Simulation summary

With EAM (force field), we obtain for hexagonal Pd5Cu (No. 189) a C44 of 36.31 GPa, a Poisson's ratio (Voigt–Reuss–Hill average) of 0.378, a longitudinal sound speed in the polycrystalline material of 4.661 km/s, a polycrystalline transverse sound velocity of 2.065 km/s and a Debye temperature ΘD from the average sound velocity of 285.0 K. With MACE-MPA-0 (machine-learned potential), we obtain for TaNb3C2N2 (P3m1) a C44 of 68.88 GPa, a Poisson's ratio (Voigt–Reuss–Hill average) of 0.351, a longitudinal sound speed in the polycrystalline material of 7.177 km/s, a polycrystalline transverse sound velocity of 3.441 km/s and a Debye temperature ΘD from the average sound velocity of 513.3 K. With SevenNet-0 (machine-learned potential), we obtain for tetragonal NaCuC2 (No. 123) a C44 of 3.31 GPa and a Poisson's ratio (Voigt–Reuss–Hill average) of 0.300. With r2SCAN, we obtain for cubic Be3HgS4 (No. 215) (on the lattice of Be3HgSe4) a C44 of 33.57 GPa, a Poisson's ratio (Voigt–Reuss–Hill average) of 0.193, a longitudinal sound speed in the polycrystalline material of 4.784 km/s, a polycrystalline transverse sound velocity of 2.950 km/s and a Debye temperature ΘD from the average sound velocity of 356.9 K. With PET-OMAD-S (machine-learned potential), we obtain for rhombohedral W2GaC (No. 160) (on the lattice of Nb2GaC) a C44 of 68.72 GPa, a Poisson's ratio (Voigt–Reuss–Hill average) of 0.271, a longitudinal sound speed in the polycrystalline material of 4.170 km/s, a polycrystalline transverse sound velocity of 2.338 km/s and a Debye temperature ΘD from the average sound velocity of 320.2 K. Calculations on tetragonal FeAlGe (No. 129) with SevenNet-0 (machine-learned potential) yield a C44 of 17.71 GPa, a Poisson's ratio (Voigt–Reuss–Hill average) of 0.391, a longitudinal sound speed in the polycrystalline material of 5.101 km/s, a polycrystalline transverse sound velocity of 2.161 km/s and a Debye temperature ΘD from the average sound velocity of 298.0 K. Calculations on Rb2HCl (P4/mmm) with PET-OMAD-S (machine-learned potential) yield a C44 of 6.04 GPa, a Poisson's ratio (Voigt–Reuss–Hill average) of 0.240, a longitudinal sound speed in the polycrystalline material of 3.126 km/s, a polycrystalline transverse sound velocity of 1.829 km/s and a Debye temperature ΘD from the average sound velocity of 189.7 K. Calculations on tetragonal Fe4Ni5 (No. 139) with MACE-MPA-0 (machine-learned potential) (remark: doubtful: the cell is unstable against strain in DFT) yield a C44 of 117.4 GPa, a Poisson's ratio (Voigt–Reuss–Hill average) of 0.312, a longitudinal sound speed in the polycrystalline material of 5.841 km/s, a polycrystalline transverse sound velocity of 3.053 km/s and a Debye temperature ΘD from the average sound velocity of 451.4 K.